Calculated properties

| Crystal | Space group | Method | Result |
|---|---|---|---|
| La4MnSn8 | Pmm2 | r²SCAN | electron occupation of the 5d subshell per lanthanum atom 2.2; occupied La 5d band center relative to the Fermi level -1.94 eV; electron occupation of the 4f subshell per lanthanum atom 0.1; occupied La 4f band center relative to the Fermi level -1.31 eV; electron occupation of the 3d subshell per manganese atom 5.6; occupied Mn 3d band center relative to the Fermi level -3.26 eV |
| Rb2CmNb2O7 | Cmcm | r²SCAN | electron occupation of the 4p subshell per rubidium atom 5.9; occupied Rb 4p band center relative to the Fermi level -13.13 eV; number of electrons in occupied 6d states per curium atom 1.1; band center ε_6d − EF of occupied Cm states -6.46 eV; number of electrons in occupied 5f states per curium atom 7.1; band center ε_5f − EF of occupied Cm states -4.44 eV |
| CaGaAlS4 | Cmcm | r²SCAN | electron occupation of the 4s subshell per gallium atom 0.9; centroid of the occupied Ga 4s PDOS (E_VBM = 0) -7.62 eV; electron occupation of the 4p subshell per gallium atom 1.6; electron occupation of the 3p subshell per aluminum atom 1.6; electron occupation of the 3p subshell per sulfur atom 4.9; centroid of the occupied S 3p PDOS (E_VBM = 0) -2.38 eV |
| MgZr3NiIr2Al2 | Amm2 | r²SCAN | electron occupation of the 3p subshell per aluminum atom 2.4; occupied Al 3p band center relative to the Fermi level -3.10 eV |
| Ba2ThTcO6 | Fm-3m | r²SCAN | electron occupation of the 4d subshell per technetium atom 4.7; centroid of the occupied Tc 4d PDOS (E_VBM = 0) -3.41 eV; electron occupation of the 2p subshell per oxygen atom 4.9; centroid of the occupied O 2p PDOS (E_VBM = 0) -3.47 eV |
| W2Ir3Ga | P4/mmm | r²SCAN | electron occupation of the 4p subshell per gallium atom 2.3; occupied Ga 4p band center relative to the Fermi level -5.38 eV |
| TlNpBr5 | C2/c | r²SCAN+U | electron occupation of the 4p subshell per bromine atom 5.3; centroid of the occupied Br 4p PDOS (E_VBM = 0) -1.57 eV |
| BaAuIn2Sn | I4mm | r²SCAN | electron occupation of the 5p subshell per barium atom 6.0; occupied Ba 5p band center relative to the Fermi level -14.00 eV; electron occupation of the 5d subshell per gold atom 9.6; occupied Au 5d band center relative to the Fermi level -4.88 eV; electron occupation of the 5s subshell per indium atom 1.3; occupied In 5s band center relative to the Fermi level -5.30 eV |